First-principles data

When intermetallic SrIr3Ga2 (P6/mmm, #191) is calculated with HSE (remark: doubtful), the DOS within ~0.2 eV of EF is 0.507 states/eV per atom.
We ran SCAN on Sn2Si2CGe3 (Amm2, #38) (-1.5% [001] uniaxial strain) (remark: doubtful: the k-mesh, or the interpolation on it, may be too coarse) and found that its DOS within ~0.2 eV of EF is 0.118 states/eV per atom.
When LaRu (Pm-3m) is calculated with OFR2, the DOS within ~0.2 eV of EF is 0.723 states/eV per atom, the direction-averaged ωp is 6.139 eV and the (ρλ)_avg over directions is 8.828 10⁻¹⁶ Ω m².
We ran r²SCAN on intermetallic TiNiAl2 (Cmcm, #63) (at the lattice parameters of ScNiAl2) and found that its DOS within ~0.2 eV of EF is 0.648 states/eV per atom.
We ran LDA on BaSr2SnC (P4/mmm) and found that its DOS within ~0.2 eV of EF is 1.106 states/eV per atom.
When intermetallic BaZnIn3 (I4mm, #107) is calculated with r²SCAN, the DOS within ~0.2 eV of EF is 0.341 states/eV per atom.
When D022 VNi3 is calculated with WC, the DOS within ~0.2 eV of EF is 0.671 states/eV per atom and the ⟨vF⟩ is 2.711 10⁵ m/s.
When intermetallic Ta4Nb3W (P4/mmm, #123) is calculated with HSE, the DOS within ~0.2 eV of EF is 1.068 states/eV per atom.